DFT results

Task: estimate the r²SCAN+U result for the (100) surface of Rb2KFeF6 (space group Fm-3m) (ending in half a plane of Rb over F).
Answer: outward shift δz of outer Rb atoms with respect to mid-slab -0.46 Å

Task: estimate the r²SCAN+U result for BaBiFeO6Sr (space group F-43m).
Answer: energy above the hull (EAH) 21 meV atom⁻¹, density ρ 7.08 g/cc and ΔH_f (incl. SOC) -2.114 eV/atom

Q: What does HSE06 give for antisite Ga on the Cu sublattice (GaCu) in CuGaSTe (space group Cc)?
A: The transition level (0/2+) above E_v is 0.95 eV and the transition level (0/2+) below E_c is 0.67 eV.

Task: estimate the r2SCAN result for substitutional Ge on the La site neighboring a H interstitial (Ge_La–H_i) in hexagonal lanthanum(III) oxide (space group P-3m1).
Answer: metastable double donor level (+/2+) above E_v 3.07 eV